Computed values

## 2H epsilon-GaSe, two-dimensional structure, thickness 1 layer
PBE+D3(BJ) results
cleavage energy Ecl: 0.30 J/m^2

## Na2Zn3Te4 (P-43m)
SevenNet-0 (machine-learned potential) results
K0: 38 GPa

## TaAlMgSrO6 (#216)
PBE results
average electron effective mass: 0.37 m_e

## InAl4ScN6 (#8)
vdW-DF-cx results
E_f: -1.31 eV/atom

## CsRb, (010) film, about 13 Å thick (on the ordered crystal's own axes), with Na for the outermost Cs
PBEsol results
electronic density of states near the Fermi level (within about 0.2 eV): 0.986 states/eV per atom

## PdTe2 (Pa-3), (111) surface, 3.8 Å film
PBEsol results
surface energy γ: 0.63 J/m^2

## Ga2InN3 (#119), Sn_Ga center, 1 in every 10, with +2% equibiaxial strain parallel to (001) in the ordered crystal's frame
PBEsol results
computed largest energy gap near the Fermi level: 0.389 eV
computed energy gap between occupied and unoccupied states: 0.000 eV

## B1 LaSe(1 1 0), 8.5-Å-thick slab
PBE results
remark: doubtful: it includes the strain energy of another functional's geometry
surface energy γ: 0.94 J/m^2

## SnPt2Se6 (P-3m1)
SCAN results
remark: doubtful: it includes the strain energy of another functional's geometry
E_f: -0.45 eV/atom

## Ge3N4 (#220)
r2SCAN+D3(BJ) results
computed Eg: 2.35 eV

## HgZn3S4 (P-4m2), Bi substituting for S (next to 4 Zn), under +1.2% of biaxial strain in the (001) plane (on the ordered crystal's own axes), 1 in 16
PBE+D4 results
remark: doubtful
cell spin magnetic moment: 0.333 μB
largest on-site spin moment: 0.102 μB

## AlInO3 (#160)
PBEsol results
a: 3.246 Å
length of lattice vector c: 17.96 Å
density: 5.768 g/cm^3
mean nearest-neighbor separation: 1.939 Å
smallest interatomic separation: 1.874 Å

## ordered CdS0.75Se0.25 (#156)
HSE06@PBE results
computed largest energy gap near the Fermi level: 1.682 eV
computed energy gap between occupied and unoccupied states: 1.682 eV

## Tl4O3 (P21/m), sheet, 2 layers
LDA results
hole effective mass (harmonic mean over directions): 0.713 m_e

## Cu3Ni(11-20) (#166), 5.0-Å-thick slab
r2SCAN results
electronic density of states near the Fermi level (within about 0.2 eV): 0.504 states/eV per atom
spin polarization near the Fermi level: -25.86 %
largest on-site spin moment: 0.672 μB

## LiNbO3 (C2/c), (001) surface, 4.9 Å film
r2SCAN+D3(BJ)-ATM results
CBM depth below vacuum: 3.13 eV
experiment: LiNbO3 (R3c): electron affinity = 1.5 eV

## H2InCrO4 (Pm)
LAK results
largest on-site spin moment: 2.899 μB

## ordered W0.5Mo0.5Te2 (#12), two-dimensional structure, 2-layer slab
PBE+D3(BJ) results
CBM depth below vacuum: 3.73 eV

## ordered Sn0.375Si0.125Ge0.5 (#215)
PBEsol results
density: 5.275 g/cm^3
mean nearest-neighbor separation: 2.518 Å
a: 5.967 Å
avg. distance from Si to its 4 NNs: 2.450 Å
avg. distance from Sn to its 4 NNs: 2.631 Å

## ordered In0.4Ga0.2Al0.4As(11-20) (#160), 6.2-Å-thick slab
r2SCAN results
mean nearest-neighbor separation: 2.494 Å
vertical distance between the film's topmost and bottommost nuclei: 4.891 Å
smallest interatomic separation: 2.416 Å

## GaAl2La3O9 (#164), Vac_Al^0 center, simulation box of 45 atoms
PBE results
remark: doubtful
cell spin magnetic moment: 3 μB

## ordered W0.5Mo0.5STe (#187), Ta_Mo center, 1 in every 4 substituted
LDA results
computed largest energy gap near the Fermi level: 0.350 eV
computed energy gap between occupied and unoccupied states: 0.000 eV

## SnCu2Au(1 1 0) (#63), 10.0-Å-thick slab
PBEsol results
remark: doubtful
electronic density of states near the Fermi level (within about 0.2 eV): 0.371 states/eV per atom

## HfCaO2Te(1 0 0) (#107), 7.6-Å-thick slab
PBEsol results
IP: 3.04 eV